Computed values

Formula, System, Method, Remark, Result
α-cristobalite SiO2(101) with 4.9 single silanols per nm², "band of the antisymmetric C-H stretch of CH2 bonded to C and Zn (one mode per cell) at the reacting site after the step O-SiMe3* + ZnEt2 → O-ZnEt* + SiMe3Et (earlier: SiMe3(NMe2) binds at O-H and loses NMe2 as HNMe2), 1.6 nm² cell", PBEsol, such values missed their lab check in r2SCAN+rVV10; the product may have lower forms, ω_harm 2965 cm⁻¹
amorphous InGaZnO4 slab bearing 6.9 OH per square nanometer of surface, "band of the Si-H stretch of SiH2 bonded to N and O (the lower in wavenumber of 2 such; one mode per cell) at the reacting site before the step O-H* + O-SiH2(NEt2)* → (O)2SiH2* + HNEt2 (earlier: SiH2(NEt2)2 binds at O-H and loses NEt2 as HNEt2), 1.2 nm² cell", r²SCAN+rVV10, "such values missed their lab check in r2SCAN+rVV10; one small patch, and a learned potential made the glass", ω_harm 2127 cm⁻¹; anharmonic frequency (Morse estimate) 2048 cm⁻¹; harmonic frequency of the deuterated isotopologue (D replacing H) 1527 cm⁻¹
"Si(100)-(2×1) with 0.5 ML OH and 0.5 ML H (one of each on every dimer, OH all on one side of the row)", "band of the rock of CH3 bonded to C (mixed with the C-C stretch of CH3 bonded to C; N-C stretch of CH2 bonded to C and N; the 2nd highest in wavenumber of 3 such; one mode per cell) at the reacting site after the step O-H* + Hf(NEtMe)4 → O-Hf(NEtMe)3* + HNEtMe, 1.2 nm² cell", rev-vdW-DF2, the product may have lower forms, ω_harm 876 cm⁻¹